Computed values

* monoclinic Hf2TiGeO8 (Cm): DFT-PBEsol (remark: doubtful) hole mass (harmonic mean over directions) 5.071 m_e
* trigonal InGa4AlN6 (P3m1): DFT-PBEsol hole mass (harmonic mean over directions) 0.595 m_e
* trigonal SiC (P3m1), under 4.5 GPa: RPBE hole mass (harmonic mean over directions) 0.566 m_e; vs experiment: SiC (phase not stated) at ambient pressure: hole mass = 1 m_e
* rhombohedral Y2Sc2GaN5 (R3m): DFT-PBE hole mass (harmonic mean over directions) 0.602 m_e
* orthorhombic GeSc2Se2Te2 (Imm2): DFT-PBE (remark: doubtful) hole mass (harmonic mean over directions) 0.279 m_e
* rhombohedral CsBiF4 (R-3m), under 1.5 GPa: DFT-PBEsol hole mass (harmonic mean over directions) 1.763 m_e
* rhombohedral BaAl2TiO6 (R32): DFT-PBEsol hole mass (harmonic mean over directions) 0.959 m_e
* hexagonal PI3 (P6_3): rev-vdW-DF2 (remark: doubtful) hole mass (harmonic mean over directions) 1.979 m_e